Simulation summary

HSE06 gives C_Al in monoclinic ordered Sc0.125Al0.875N (Cm) (an ordered alloy, on the 2a site with 4 N neighbours at a mean 1.91 Å) a closest carbon–nitrogen distance, charge state -3 of 1.30 Å and a C off-site displacement, q = -3 of 1.50 Å.